{"formula": "monoclinic Y6NSe3S2", "sg": "C2/m", "xc": "DFT (r2SCAN)", "wavelength (dip in reflectance) [nm]": 410, "reflectance (dip in reflectance) [%]": 14}
{"formula": "tetragonal ordered BaMg0.5Zn1.5Pt2", "sg": "P-4m2", "xc": "DFT (r2SCAN)", "wavelength (dip in reflectance) [nm]": 480, "reflectance (dip in reflectance) [%]": 40}